At the SG4 level, PdZn₂ (C2/m, no. 12) (at the lattice parameters of PdAu₂) shows a theoretical band gap of 0.0 eV.